Simulation summary

Formula  Space group  Case  Method  Remark  Result
NaLiB2F8  No. 38  under biaxial strain of +1% in the (010) plane, other dimensions fixed  GGA-PBEsol  doubtful  hole effective mass (harmonic mean over directions) 6.223 m₀
CuGaSiO4  No. 9  -  r2SCAN meta-GGA  doubtful  hole effective mass (harmonic mean over directions) 5.317 m₀
SnSiO4  No. 4  uniaxially strained by +4.5% along [010]  GGA-PBE  doubtful  hole effective mass (harmonic mean over directions) 4.059 m₀
GaAl5P3As3  No. 156  under biaxial strain of +2% in the (0001) plane, other dimensions fixed  r2SCAN meta-GGA  -  hole effective mass (harmonic mean over directions) 0.297 m₀; strain energy per atom 10.63 meV atom⁻¹; ⟨σ∥⟩ (tension positive) 3.764 GPa
GaAl6SbAs6  Imm2  -  GGA-PBE  doubtful  hole effective mass (harmonic mean over directions) 0.220 m₀
Zr3PtS8  No. 166  under biaxial strain of -3% in the (11-20) plane, other dimensions fixed  GGA-PBE  doubtful: the gap is so narrow that the bands may be inverted  hole effective mass (harmonic mean over directions) 0.514 m₀
Ga2BP3  No. 44  under an applied pressure of 5 GPa  r2SCAN meta-GGA  -  hole effective mass (harmonic mean over directions) 0.250 m₀
TiHf2O6  No. 21  -  r2SCAN meta-GGA  doubtful  hole effective mass (harmonic mean over directions) 2.026 m₀
ZnAl2O4 spinel  -  under biaxial strain of +2.4% in the (001) plane, other dimensions fixed  GGA-PBEsol  doubtful  hole effective mass (harmonic mean over directions) 0.854 m₀
Ge2SeTe  Pmn21  +2.25% shear strain between [001] and [010]  rev-vdW-DF2  doubtful: the gap is so narrow that the bands may be inverted  hole effective mass (harmonic mean over directions) 0.181 m₀
MgZn4O5  No. 12  (001) in-plane biaxial strain of -1.5%  r2SCAN meta-GGA  doubtful  hole effective mass (harmonic mean over directions) 0.878 m₀
LuAlTa2Se8  No. 8  -  GGA-PBEsol  -  hole effective mass (harmonic mean over directions) 0.468 m₀